{"compound": "V4ZnAlC2", "space_group": "P-6m2", "system": "(11-20) surface, 5.8 Å film", "method": "HSE06", "work function Φ [eV]": 3.6}
{"compound": "LaCoAs₂", "space_group": "C2/m, monoclinic", "method": "PBEsol", "D(E) averaged from about 0.4 eV below to about 0.4 eV above EF [states/eV per atom]": 0.689, "spin polarization near the Fermi level [%]": 12.18, "maximum site-projected spin moment [μ_B]": 0.556}
{"compound": "Sc₄PS₄(110)", "space_group": "I4/m, tetragonal", "system": "11.5-Å-thick slab", "method": "HSEsol", "calculated band gap [eV]": 0.0}
{"compound": "PdZn5", "space_group": "Cmmm", "system": "(010) surface, 17.3 Å film", "method": "r2SCAN+SOC", "D(E) averaged from about 0.2 eV below to about 0.2 eV above EF [states/eV per atom]": 0.272}
{"compound": "CoNiCu₂", "space_group": "P6̄m2, hexagonal", "method": "r2SCAN", "ΔEf [eV/atom]": 0.1}
{"compound": "ScGa₃Al₃N₇", "space_group": "Cm, monoclinic", "system": "phosphorus substitutional on nitrogen (site 3 of 7), on 1 of 21 sublattice sites", "method": "r2SCAN", "remark": "doubtful: the cell isn't fully relaxed", "ΔE_sub [eV]": 3.1}
{"compound": "B2 RhAl", "space_group": "Pm-3m", "system": "Pb substituting for Rh, 1 in 16", "method": "r2SCAN", "a-axis lattice constant [angstrom]": 3.014, "mean distance between the dopant and its 8 nearest neighbours [angstrom]": 2.753, "relative change in mean atomic volume [%]": 3.723}
{"compound": "HfSn₂PtSe₈", "space_group": "P3m1, trigonal", "system": "gallium substitutional on tin (site 1 of 2), on 1 of 6 sublattice sites", "method": "r2SCAN+D3(BJ)", "ΔE_sub [eV]": 0.6}
{"compound": "L12 Cu₃Zn", "system": "gold substitutional on copper, on 1 of 24 sublattice sites", "method": "SevenNet-l3i5 (machine-learned potential)", "ΔE_sub [eV]": 0.0}
{"compound": "MgLaAg", "space_group": "P6̄2m, hexagonal", "method": "LAK", "remark": "doubtful: it includes the strain energy of another functional's geometry", "ΔEf [eV/atom]": -0.2}
{"compound": "copper zinc tin sulfide (Cu₂ZnSnS₄)", "space_group": "I4̄, tetragonal", "system": "phosphorus substitutional on sulfur, on 1 of 16 sublattice sites", "method": "r2SCAN", "a-axis lattice constant [angstrom]": 5.401, "unit-cell parameter c [angstrom]": 10.88, "mean distance between the dopant and its 4 nearest neighbours [angstrom]": 2.304, "relative change in mean atomic volume [%]": 0.079}
{"compound": "HfTiCu₃(100)", "space_group": "P4/nmm, tetragonal", "system": "4.8-Å-thick slab", "method": "LDA", "remark": "doubtful: it includes the strain energy of another functional's geometry", "specific surface energy [J m⁻²]": 2.7}